Simulation summary

HfO2/Si(001), O vacancy (charge 0; 5.3 Å into the amorphous HfO2 from the interface; nearest its centre are Hf at 2.0 Å, Hf at 2.0 Å and Hf at 2.1 Å) in a stack
functional: PBEsol on HSE06 geometries
remark: atoms' shifts narrowly missed their lab check; one small model of the interface
defect-induced initial-state Hf 4f binding-energy shift averaged over 2 atoms 2.0 Å from the defect center: -0.18 eV
defect-induced Hf 4f core-level binding-energy shift without final-state effects, for an individual atom 2.1 Å from the defect centre: 0.06 eV
defect-induced O 1s core-level binding-energy shift without final-state effects, for an individual atom 2.4 Å from the defect centre: -0.01 eV
defect-induced initial-state O 1s binding-energy shift averaged over 2 atoms 2.5 Å from the defect center: 0.20 eV
defect-induced initial-state O 1s binding-energy shift averaged over 2 atoms 2.6 Å from the defect center: 0.15 eV
defect-induced O 1s core-level binding-energy shift without final-state effects, for an individual atom 2.8 Å from the defect centre: 0.07 eV